Simulation summary

Formula & Space group & System & Method & Remark & Result & expt. \\
\hline
CO2 & #227 & - & DFT (PBE) & - & density 2.286 g/cm³; mean distance to the nearest neighbour 1.374 Å; lattice constant a 6.347 Å; mean distance from the C site to its 4 nearest neighbours 1.374 Å & CO2 (solid, Pa-3): density 1.6 g/cm³ \\
GaN & P63/mmc & - & rev-vdW-DF2 & - & density 4.397 g/cm³; mean distance to the nearest neighbour 1.849 Å; lattice constant a 3.203 Å; mean distance from the Ga site to its 3 nearest neighbours 1.849 Å & GaN (zincblende, wurtzite): density 6.1 g/cm³ (300 K) \\
HgZnPI & #156 & - & PBE+D3(BJ) & - & density 6.435 g/cm³; mean distance to the nearest neighbour 2.547 Å; lattice constant a 4.089 Å; lattice constant c 7.553 Å; mean distance from the P site to its 4 nearest neighbours 2.383 Å & - \\
MnFeCo & I4mm & - & DFT (PBE) & - & density 8.744 g/cm³; mean distance to the nearest neighbour 2.444 Å; lattice constant a 2.466 Å; lattice constant c 10.60 Å; mean distance from the Co site to its 12 nearest neighbours 2.464 Å & - \\
PbCoOSe & #63 & - & DFT (PBEsol) & - & density 8.229 g/cm³; mean distance to the nearest neighbour 2.232 Å; lattice constant a 3.956 Å; lattice constant b 12.22 Å; lattice constant c 6.027 Å; mean distance from the Pb site to its 10 nearest neighbours 3.016 Å & - \\
Pb4SSe3 & #25 & - & rev-vdW-DF2 & - & density 7.951 g/cm³; mean distance to the nearest neighbour 3.029 Å; lattice constant a 4.319 Å; lattice constant b 12.27 Å; lattice constant c 4.325 Å; mean distance from the Pb site to its 3 nearest neighbours 3.038 Å & - \\
Pt2CoPdSi8 & #166 & - & DFT (PBE) & - & density 7.016 g/cm³; mean distance to the nearest neighbour 2.412 Å; lattice constant a 4.002 Å; lattice constant c 39.94 Å; mean distance from the Pt site to its 8 nearest neighbours 2.503 Å & - \\
GaTe & P63/mmc & - & rev-vdW-DF2 & - & density 5.318 g/cm³; mean distance to the nearest neighbour 2.852 Å; lattice constant a 4.940 Å; lattice constant c 5.831 Å; shortest distance from Ga to another atom 2.852 Å & GaTe (monoclinic, C2/m): density 5.44 g/cm³ \\
TaW & Cmmm & - & DFT (PBE) & - & density 17.77 g/cm³; mean distance to the nearest neighbour 2.791 Å; lattice constant a 3.241 Å; lattice constant b 4.628 Å; lattice constant c 4.544 Å; shortest distance from W to another atom 2.791 Å & - \\
BiBr3 & #147 & - & PBE+D3(BJ) & - & density 4.948 g/cm³; mean distance to the nearest neighbour 2.881 Å; lattice constant a 7.126 Å; lattice constant c 20.55 Å; mean distance from the Br site to its 2 nearest neighbours 2.886 Å & BiBr3 (P21/c): density 5.7 g/cm³ (298 K) \\
ScInSiGeO7 & C2 & C2 order with 0% unlike pairs & r2SCAN meta-GGA & - & density 4.578 g/cm³; mean distance to the nearest neighbour 1.758 Å; lattice constant a 10.40 Å; lattice constant b 8.680 Å; lattice constant c 6.638 Å; β of the conventional cell 115.7 ° & - \\
FeCoNi2 & #47 & - & DFT (PBEsol) & not the ground state & density 9.213 g/cm³; mean distance to the nearest neighbour 2.442 Å; lattice constant a 2.449 Å; lattice constant b 3.481 Å; lattice constant c 4.908 Å; mean distance from the Fe site to its 12 nearest neighbours 2.458 Å & - \\
B2 TiCu & - & started as CsCl type & DFT (PBEsol) & - & density 6.631 g/cm³; mean distance to the nearest neighbour 2.627 Å; lattice constant a 3.033 Å; shortest distance from Cu to another atom 2.627 Å & TiCu (amorphous): density 6.25 g/cm³ \\
YScBN3 & Pm & - & r2SCAN meta-GGA & - & density 4.008 g/cm³; mean distance to the nearest neighbour 1.816 Å; lattice constant a 5.793 Å; lattice constant b 2.996 Å; lattice constant c 9.148 Å; β of the conventional cell 103.0 ° & - \\
cubic CaRuO3 & Pm-3m & - & DFT (PBE) & - & density 5.236 g/cm³; mean distance to the nearest neighbour 2.119 Å; lattice constant a 3.914 Å; mean distance from the Ca site to its 12 nearest neighbours 2.768 Å & - \\
CdPbTe2 & #156 & - & DFT (PBE) & - & density 5.727 g/cm³; mean distance to the nearest neighbour 2.977 Å; lattice constant a 4.721 Å; lattice constant c 34.54 Å; mean distance from the Pb site to its 4 nearest neighbours 3.162 Å & - \\